a-Zr0.9Er0.1O1.95/4H-SiC was studied in r2SCAN with hybrid band edges (remark: a learned potential made the glass; this method failed a lab check: barrier for electrons; 4f levels left out), where its conduction band offset (CBO, barrier for electrons) equals 0.272 eV.
TiIr3 (111) (Pm-3m) on LaZn5 (0001) (P6/mmm) was studied in r2SCAN+rVV10, where its work of separation per unit area equals 4.20 J m⁻², its shortest interatomic distance across the interface equals 2.58 Å and its ΔΦ (film relative to the substrate) equals 0.42 eV.